Calculations on the (001) surface of Ba2P (Fd-3m) (13.1 Å film) with WC (remark: doubtful: it includes the strain energy of another functional's geometry) yield a specific surface energy of 0.5 J/m2.

With PBEsol, we obtain for the (0001) facet of In$_{3}$Pt$_{2}$ (#164) (5.5 Å film) a specific surface energy of 1.0 J/m2.

Calculations on the (11-20) facet of Zn$_{2}$HgS$_{3}$ (#156) (9.7 Å film) with LDA yield a specific surface energy of 0.6 J/m2.

Calculations on the (10-10) facet of Pt$_{3}$SrSi$_{2}$ (#194) (3.6 Å film) with SevenNet-0 (machine-learned potential) yield a specific surface energy of 1.3 J/m2.